With DFT (r2SCAN), we obtain for Mg₂AlBO₄F₂ [Pnma] a formation energy per atom of -3.24 eV atom⁻¹.
With r2SCAN+rVV10, we obtain for Mg₂HgO₃ [C2/m] a density ρ of 7.09 g/cm^3 and a cohesive energy per atom of 4.30 eV atom⁻¹.
With r2SCAN+rVV10, we obtain for Be₂CON₂ [Cmc2₁] a density ρ of 3.24 g/cm^3, an energy relative to the most stable decomposition products of 135 meV/atom and a cohesive energy per atom of 5.96 eV atom⁻¹.
With r2SCAN+rVV10, we obtain for CrVSbTe₃ [Pmn2₁] an atomic volume of 25.6 Å³ per atom.
With HSEsol, we obtain for Cs₂KNbSe₄ [P2₁2₁2₁] an atomic volume of 36.3 Å³ per atom.
Calculations on ScSiBi4 [Cmcm] with r2SCAN+rVV10 yield an atomic volume of 29.7 Å³ per atom.
With DFT (r2SCAN), we obtain for Cu₂Au₆Al [P4₂/mnm] an atomic volume of 15.8 Å³ per atom.
With DFT (r2SCAN), we obtain for Ti₂Pt₃Ag [P4/mmm] a formation energy per atom of -0.74 eV atom⁻¹.